Simulation summary

Within transition-state theory on optB88-vdW//r2SCAN+rVV10, the reaction Ru(EtCp)2 → C14H17Ru* + H* (by C-H scission; Ru(EtCp)2 = bis(ethylcyclopentadienyl)ruthenium) at a full inhibitor layer of hexanethiol (bound by HexSH → C6H13S* + ½ H2; 6.1 per nm²), less one molecule per cell, on Cu (111), bare (cell footprint 1.48 nm², gas pressure set to 10 Pa) (remark: not checked against measurements; a higher saddle may lie on the way; an unconfirmed saddle; the inhibitors move aside, over an unknown barrier; with estimated vibrations) is found to have an Arrhenius E_a of the reaction from the adsorbed state at 250 °C of 2.93 eV, a common logarithm of the forward reaction rate coefficient (per second, from the adsorbed state) at 250 °C of -14.3, a log10 of the backward rate constant (s⁻¹) at 250 °C of 10.9 and a log10 of the reaction probability at 250 °C of -25.4.